Computed values

| formula | symmetry | system | functional | remark | result | experiment |
|---|---|---|---|---|---|---|
| monolayer α-In2Se3 (tetrahedral In down) on Re(10-10) | - | - | r2SCAN+rVV10 | the sheet didn't stay whole | work of separation without relaxation 4.60 J/m^2; interlayer spacing at the contact 1.80 angstrom; contact work function 4.82 eV; vacuum level with the sheet relative to that without it 0.293 eV | - |
| AlAs–ZnSTe (Te content 25%) heterointerface on a (110) GaAs substrate | - | - | HSE06 with spin–orbit coupling | - | valence-band edge of AlAs above that of ZnS0.75Te0.25 0.322 eV; calculated bandgap of AlAs 1.97 eV; calculated bandgap of ZnS0.75Te0.25 2.09 eV | - |
| ZnO–MgZnO (Mg content 25%) heterointerface on a (10−10) Mg0.125Zn0.875O substrate | - | - | HSE06 with spin–orbit coupling | this method failed a lab check: barrier for holes | valence-band edge of ZnO above that of Mg0.25Zn0.75O 0.234 eV | - |
| InGaSb2(112) [P-4m2] [zincblende (110)]/KAuO2(010) [Pmmm] | - | - | r2SCAN+rVV10 | - | separation work 0.278 J/m^2; shortest distance across the interface 3.41 angstrom; interfacial dipole 1.37 eV | - |
| W(100) [Im-3m]/BaO(100) [Fm-3m], fit 2 | - | - | r2SCAN+rVV10 | - | shortest distance across the interface 1.94 angstrom; interfacial dipole 3.59 eV | - |
| I41/amd Sn(101) on Cmcm NbB(001) | - | - | r2SCAN+rVV10 | - | separation work 2.60 J/m^2; shortest distance across the interface 2.27 angstrom; contact potential difference Φ(Sn) − Φ(NbB) 0.750 eV | - |
| Ni3Sn4(20-1) [C2/m]/MgTe2O5(010) [Pbcn] | - | - | r2SCAN+rVV10 | - | shortest distance across the interface 2.05 angstrom; interfacial dipole 0.451 eV | - |
| AlAsP (P content 93.75%)–InGaP (In content 25%) heterointerface on a (110) GaAs substrate | - | - | HSE06 with spin–orbit coupling | - | conduction-band edge of In0.25Ga0.75P above that of AlAs0.0625P0.9375 0.334 eV; valence-band edge of AlAs0.0625P0.9375 above that of In0.25Ga0.75P -0.453 eV; calculated bandgap of AlAs0.0625P0.9375 2.02 eV; calculated bandgap of In0.25Ga0.75P 1.90 eV | - |
| ZnO–MgZnO (Mg content 25%) heterointerface on a (10−10) ZnO substrate | - | - | HSE06 with spin–orbit coupling | - | conduction-band edge of Mg0.25Zn0.75O above that of ZnO 0.312 eV; calculated bandgap of ZnO 2.47 eV; calculated bandgap of Mg0.25Zn0.75O 3.02 eV | - |
| 2D heterostructure CdBr2/WSeTe | - | - | r2SCAN+rVV10 with HSE06 band edges | this method failed a lab check: barrier for holes | valence-band edge of WSeTe above that of CdBr2 3.28 eV | - |
| Si(100) [Fd-3m] with a Ba2PCl(0001) [R-3m] overlayer, fit 4 | - | - | r2SCAN+rVV10 with HSE06 band edges | - | valence-band edge of Ba2PCl above that of Si -0.111 eV; conduction-band edge of Ba2PCl above that of Si 0.588 eV | - |
| NbSn2 | No. 70 | - | DFT (PBEsol) | - | G 52 GPa; Young's modulus E 135 GPa | - |
| Ti7Al | No. 187 | partner: Ru(0001), face: (0 0 1) | DFT (r2SCAN) | - | r2SCAN work of adhesion to Ru(0001) 5.34 J/m^2 | - |
| Fm-3m Ag(100) on Pn-3m SiC2N4(100) | - | - | r2SCAN+rVV10 | - | shortest distance across the interface 2.27 angstrom; interfacial dipole -2.30 eV | - |
| GaAsP (P content 31.25%)–Al0.0625Ga0.9375As0.5625P0.4375 heterointerface on a (110) AlAs0.625P0.375 substrate | - | - | HSE06 with spin–orbit coupling | - | conduction-band edge of Al0.0625Ga0.9375As0.5625P0.4375 above that of GaAs0.6875P0.3125 0.0876 eV; valence-band edge of GaAs0.6875P0.3125 above that of Al0.0625Ga0.9375As0.5625P0.4375 0.0900 eV; calculated bandgap of GaAs0.6875P0.3125 1.70 eV; calculated bandgap of Al0.0625Ga0.9375As0.5625P0.4375 1.88 eV | - |
| Be2Si2AsP3 | C2 | - | hybrid DFT (HSE06) | - | electron complexity factor (HSE06) 1; HSE06 conduction-band effective mass in the light-mass direction 0.25 mₑ; HSE06 electron effective mass along the heaviest direction 0.54 mₑ; smallest HSE06-calculated vertical energy difference between the electron band and the next band near the CB edge 0.22 eV; assured electron complexity factor (HSE06) 1; assured conduction-band density of states effective mass at the HSE06 level 0.38 mₑ | - |
| ThSe(100) [Fm-3m]/NbFeSb(100) [F-43m] | - | - | r2SCAN+rVV10 | - | shortest distance across the interface 2.57 angstrom; interfacial dipole -0.817 eV | - |
| Ca6TiO8 | No. 225 | - | DFT (r2SCAN) | - | lattice mismatch strain on Ge(001) (best symmetry-preserving match) 14.8 %; epitaxial strain on Ge(001) (best simple symmetry-preserving lattice match) 14.8 %; strain ε at the optimal simple lattice match with Ge(001) 14.8 % | - |
| W2CuAl5 | No. 123 | - | DFT (r2SCAN) | - | weight gain in the first step of magnesium uptake 1.7 % | - |
| InGaN2(010) [Pmc2_1] [wurtzite (10-10)] with a BP(111)B [F-43m] overlayer | - | - | r2SCAN+rVV10 with HSE06 band edges | - | valence-band edge of BP above that of InGaN2 0.695 eV; conduction-band edge of BP above that of InGaN2 1.05 eV | - |
| AlSb–GaSb heterointerface on a (110) GaSb substrate | - | - | HSE06 with spin–orbit coupling | - | conduction-band edge of GaSb above that of AlSb -0.413 eV; valence-band edge of AlSb above that of GaSb -0.422 eV; calculated bandgap of AlSb 1.43 eV; calculated bandgap of GaSb 0.598 eV | the interface of GaSb with AlSb: conduction band offset = 0.5 eV (in size, superlattice, photoemission), valence band offset = 0.4 eV (in size, superlattice, photoemission) |
| Ga2Si2O7 | No. 12 | - | DFT (r2SCAN) | - | area of the smallest cell lattice-matched to silicon (001) to within 2% 237 Å²; strain ε at the optimal simple lattice match with Si(001) 17.5 % | - |
| AlGaN2(100) [Pmc2_1] [wurtzite (11-20)] with a WO3(001) [P4/nmm] overlayer | - | - | r2SCAN+rVV10 with HSE06 band edges | - | valence-band edge of WO3 above that of AlGaN2 -1.65 eV; conduction-band edge of WO3 above that of AlGaN2 -4.37 eV | - |
| R-3m CuInO2(01-12) on Fm-3m GeTe(110) | - | - | r2SCAN+rVV10 | - | separation work 0.782 J/m^2; shortest distance across the interface 2.06 angstrom; interfacial dipole -0.141 eV | - |
| Ag(100) [Fm-3m]/ZrAl3(001) [I4/mmm] | - | - | r2SCAN+rVV10 | - | separation work 2.88 J/m^2; shortest distance across the interface 2.76 angstrom; contact potential difference Φ(Ag) − Φ(ZrAl3) 0.0805 eV | - |
| Fm-3m CeO2(111) on R-3m Sb2Te3(0001) | - | - | r2SCAN+rVV10 | - | separation work 0.304 J/m^2; shortest distance across the interface 3.11 angstrom; interfacial dipole 0.114 eV | - |
| Co2Al9(001) [P2_1/c]/WC(10-10) [P-6m2] | - | - | r2SCAN+rVV10 | - | separation work 3.90 J/m^2; shortest distance across the interface 1.97 angstrom; contact potential difference Φ(Co2Al9) − Φ(WC) -1.09 eV | - |
| P4/nmm PrSF(001) on F-43m InP(110) | - | - | r2SCAN+rVV10 with HSE06 band edges | 4f levels left out | valence-band edge of PrSF above that of InP -1.58 eV; conduction-band edge of PrSF above that of InP -0.885 eV | - |
| CeO2(111) [Fm-3m]/Bi2Te3(0001) [R-3m] | - | - | r2SCAN+rVV10 | - | separation work 0.301 J/m^2; shortest distance across the interface 3.09 angstrom; interfacial dipole -0.00557 eV | - |
| SiGe (Ge content 34.375%)–SiGe (Ge content 12.5%) heterointerface on a (001) Si substrate | - | - | HSE06 with spin–orbit coupling | - | conduction-band edge of Si0.875Ge0.125 above that of Si0.65625Ge0.34375 -0.0803 eV; valence-band edge of Si0.65625Ge0.34375 above that of Si0.875Ge0.125 0.227 eV; calculated bandgap of Si0.65625Ge0.34375 0.875 eV; calculated bandgap of Si0.875Ge0.125 1.02 eV | - |
| Cr(110) coating on Al-terminated 211 MAX-type Ti2AlC(0001) | - | - | r2SCAN+rVV10 | - | ideal work of separation (W_sep) 3.43 J/m^2; adhesion energy W_ad (capped at twice the metal's surface energy) 3.43 J/m^2; metal–substrate distance 2.15 angstrom | - |
| GaS on Mo0.5W0.5Te2 | - | - | r2SCAN+rVV10 with HSE06 band edges | this method failed a lab check: barrier for holes | valence-band edge of Mo0.5W0.5Te2 above that of GaS 1.92 eV | - |